formula & system & functional & remark & result \\
\hline
InGaZnO$_{4}$ quenched into the amorphous state at 270 K ps⁻¹ & In atom (bonded to 6 O at 2.07 to 2.42 Å), non-defective cell, melt-quench realization 3 & DFT-r2SCAN & such values missed their lab check, which had only other elements; a learned potential made the glass & quadrupole coupling constant C_Q of ¹¹⁵In 227 MHz; electric-field-gradient (EFG) asymmetry η 0.73 \\
amorphous In-Zn oxide (In:Zn = 1:1) & In atom (bonded to 6 O; 2.81 Å from the defect) at interstitial H (charge -1; as a hydroxyl; nearest metals In at 2.3 Å, In at 2.7 Å, Zn at 2.8 Å, In at 2.8 Å and Zn at 3.0 Å) & DFT-r2SCAN & such values missed their lab check, which had only other elements; a learned potential made the glass; it may ionize in a larger cell; metals trap two of the electrons, and in HSE06 such forms are almost never as stable as charge +1; includes a lasting rearrangement of the glass & quadrupole coupling constant C_Q of ¹¹⁵In 193 MHz; electric-field-gradient (EFG) asymmetry η 0.32 \\
amorphous In2O3 & In atom (bonded to 6 O; 3.66 Å from the defect) at an O vacancy (charge +2; the missing O was bonded to 3 In; nearest metals In at 2.5 Å, In at 2.7 Å, In at 2.8 Å, In at 2.9 Å and In at 3.6 Å) & LAK on r²SCAN geometries & such values missed their lab check, which had only other elements; a learned potential made the glass & quadrupole coupling constant C_Q of ¹¹⁵In 129 MHz \\
amorphous 5:1:6 indium-gallium-zinc oxide & In atom (bonded to 6 O; 3.16 Å from the defect) at interstitial H (charge -1; as H on metal; nearest metals Ga at 1.6 Å, Ga at 2.4 Å, Zn at 2.4 Å, Zn at 2.9 Å and In at 3.2 Å) & HSE06 on r²SCAN geometries & such values missed their lab check, which had only other elements; a learned potential made the glass; usually not the lowest form at this charge; the sign means little, as η is near 1 & quadrupole coupling constant C_Q of ¹¹⁵In -249 MHz \\